First-principles data

r2SCAN on r2SCAN+rVV10 geometries gives a surface Si atom (bonded to 4 N; 0.6 Å below the adsorbate-free surface's top heavy atom) beside intact adsorbed aniline on bare β-Si3N4(10-10) (coverage 0.76 per nm²) (remark: at best metastable, as a reacted form is lower; a bond of the surface opens) a Si Bader charge (ground state) of 2.99 e and a net Bader charge of the core-ionized silicon atom, core-hole charge included of 2.77 e.
LAK ΔSCF on r2SCAN geometries gives a Ga atom (neighbours O at 1.75, 1.77 and 1.78 Å; nearest metal Ga at 3.07 Å; 2.72 Å from the defect) at an O vacancy (charge +2; the missing O was bonded to 1 Ga and 2 Zn; nearest metals Zn at 2.2 Å, Ga at 2.7 Å, Zn at 2.8 Å, Zn at 3.0 Å and Ga at 3.5 Å) in amorphous phase of InGaZnO4 (3 K/ps quench) (remark: not checked against measurements; a learned potential made the glass; includes a lasting rearrangement of the glass; without the cell's charged background, about 0.2 eV higher per unit of positive charge) a Ga 2p core-level binding energy shift relative to the Ga average in the defect-free film of 1.04 eV.
HSE06 hybrid DFT gives La on Al's site next to Y on Al's site in alpha-Al2O3 in R-3c (in its lowest form at each charge) (remark: the supercell may bias an open shell's anisotropy; not checked against measurements) a ΔEf (q = +1, EF = E_VBM) at a hydrostatic volume change ΔV/V0 = -1.5% of 721 meV, a ΔEf (q = +1, EF = E_VBM) at a hydrostatic volume change ΔV/V0 = +1.5% of -707 meV, a change in defect formation energy at -2% biaxial strain in the (001) plane for charge state +1, with the Fermi level at the VBM of 2125 meV, a change in defect formation energy at +2% biaxial strain in the (001) plane for charge state +1, with the Fermi level at the VBM of -1782 meV, a strain-induced shift in formation energy for the lowest-energy defect orientation, uniaxial stress along [100], -1% strain, q = +1, EF = E_VBM of 338 meV and a strain-induced shift in formation energy for the lowest-energy defect orientation, uniaxial stress along [100], +1% strain, q = +1, EF = E_VBM of -365 meV.
DFT (PBEsol) predicts that Si–vacancy pair on the Mo sublattice in moly disilicide in I4/mmm (remark: the same calculation in r2SCAN missed its lab check on diffusion in compounds; a lower path may exist; may not be converged with the cell's size) has an activation enthalpy of diffusion perpendicular to c, ΔHf + ΔHm, at stoichiometry and 300 °C of 10.12 eV and an activation enthalpy for diffusion parallel to c, ΔHf + ΔHm, at stoichiometry and 300 °C of 12.34 eV.